Simulation summary

monoclinic Na<sub>6</sub>Si<sub>2</sub>O<sub>7</sub> [P2/c, #13] (-1% (001) biaxial strain) was studied in hybrid DFT (HSE06), where its theoretical direct gap E<sub>g</sub>,dir equals 5.119 eV.
Within hybrid DFT (HSE06), monoclinic Na<sub>2</sub>YLaO<sub>4</sub> [P2/m, #10] is found to have a theoretical direct gap E<sub>g</sub>,dir of 5.713 eV and a hole effective mass (harmonic mean over directions) of 1.277 mₑ.
Within r2SCANh, monoclinic Cs<sub>2</sub>CaMn<sub>2</sub>Te<sub>4</sub> [C2/m, #12] is found to have a theoretical direct gap E<sub>g</sub>,dir of 2.955 eV and a maximum atom-resolved spin moment of 4.404 μB.
Within r2SCAN+rVV10, cubic Sr<sub>2</sub>TiSnO<sub>6</sub> [Fm-3m, #225] is found to have a theoretical direct gap E<sub>g</sub>,dir of 3.621 eV.
Within r2SCAN+D3(BJ), rhombohedral CdIn<sub>2</sub>SiO<sub>6</sub> [R3, #146] (ε_[0001] = +1.5%, uniaxial) is found to have a theoretical direct gap E<sub>g</sub>,dir of 1.911 eV.
Bi2TeO6 [Cmce] (-3% biaxial strain in the (100) plane) was studied in r2SCAN50, where its theoretical direct gap E<sub>g</sub>,dir equals 5.913 eV.
Within DFT (r2SCAN), TlVF8 [Amm2] (+2% uniaxial strain along [001], other dimensions held) is found to have a theoretical direct gap E<sub>g</sub>,dir of 2.599 eV.
orthorhombic KNbO<sub>3</sub> (under 7.5 GPa) was studied in RS-DDH, where its theoretical direct gap E<sub>g</sub>,dir equals 4.317 eV.